First-principles data

Q: What does AM05 give for CaPd3B (space group P4mm)?
A: The atomic volume is 15.2 Å3/atom.

Q: What does r2SCAN+D3(BJ) give for bismuth selenobromide (space group P63mc, No. 186)?
A: The E_f is -0.72 eV atom⁻¹.

Q: What does DFT (PBEsol) give for W2IrCo (space group P4/mmm, No. 123)?
A: The lowest optical-branch frequency at the BZ center (negative for an imaginary mode) is 115.5 cm-1, the phonon-limited basal-plane resistivity at 300 K is 9.315 μΩ cm, the c-axis resistivity due to electron-phonon scattering at 300 K is 13.46 μΩ cm, the electron-phonon coupling strength λ is 0.347 and the electron mean free path λ (300 K) is 9.095 nm.

Q: What does DFT (PBEsol) give for Hf3VN (space group Pm-3m, No. 221)?
A: The lowest optical-branch frequency at the BZ center (negative for an imaginary mode) is 115.5 cm-1.

Task: estimate the r2SCAN meta-GGA result for Mo3WO12 (space group P1).
Answer: atomic volume 13.2 Å3/atom

Q: What does r2SCAN meta-GGA give for Mg2PbGeAs4 (space group I-4, No. 82)?
A: The me* is 0.07 m₀.

Task: estimate the DFT (PBEsol) result for Zn6Se2Te3S (space group P1).
Answer: longitudinal wave velocity of the polycrystalline aggregate 4.147 km s⁻¹, transverse elastic wave velocity in the polycrystal 2.218 km s⁻¹ and θD from the mean sound velocity 254.2 K

Q: What does rSCAN give for TiVW2N4 (space group Pmm2, No. 25)?
A: The density of states within about 0.2 eV of the Fermi energy is 0.319 states/eV per atom.